Simulation summary

crystal  system  functional  density of states within about 0.2 eV of the Fermi level [states/eV per atom]  spin polarisation near the Fermi level [%]  largest spin moment on one atom [μB]
Ru$_{6}$V$_{5}$Mg  (001) surface slab, about 13 Å thick ({110} on the underlying cubic axes), with Ni for the outermost Ru  HSE06  0.418  40.36  2.390